First-principles data

Y2Ta2Rh3 (R-3m, No. 166) by MACE-MPA-0 (machine-learned potential) => min. optical phonon freq. at Γ (imag. as negative) 73.51 cm-1
Rb5CuAs2 (R-3m, No. 166) by MACE-MPA-0 (machine-learned potential) => min. optical phonon freq. at Γ (imag. as negative) 33.67 cm-1
Na2H11PO8 (Pmn21, No. 31), uniaxial strain ε = -1.5% along [100] by r2SCAN+D3(BJ) => min. optical phonon freq. at Γ (imag. as negative) 54.11 cm-1
Ir5InAl4 (P4/mmm) by HSE06 hybrid DFT => min. optical phonon freq. at Γ (imag. as negative) 49.77 cm-1
BeHg5Te6 (P3m1, No. 156) by DFT (PBEsol) => min. optical phonon freq. at Γ (imag. as negative) 16.00 cm-1
AgZn5 (P4/mmm, No. 123) by DFT (PBEsol) => min. optical phonon freq. at Γ (imag. as negative) 54.65 cm-1
SrPb2Te3 (P-3m1, No. 164) by DFT (PBEsol) => min. optical phonon freq. at Γ (imag. as negative) 45.53 cm-1, threshold energy for strong absorption (10 per micrometer) 1.804 eV, R at 589 nm 51.14 %, n(589 nm) 5.692, imaginary part of the refractive index at 589 nm 1.347, n(193 nm) 1.154
Ti3Mo5 (P4/mmm, No. 123) by PET-OMat-S (machine-learned potential) => min. optical phonon freq. at Γ (imag. as negative) 34.55 cm-1
Au2AgCu2In2 (C2/m, No. 12) by PET-OMAD-S (machine-learned potential) => min. optical phonon freq. at Γ (imag. as negative) 39.51 cm-1
FeCo3Au3 (R3m) by MACE-MPA-0 (machine-learned potential) => min. optical phonon freq. at Γ (imag. as negative) 37.77 cm-1
NaRb2Ag3BiSb (R3m, No. 160) by DFT (PBEsol) => min. optical phonon freq. at Γ (imag. as negative) 48.03 cm-1
Co4Pd3Pt2 (C2/m, No. 12) by DFT (PBEsol) => min. optical phonon freq. at Γ (imag. as negative) 107.1 cm-1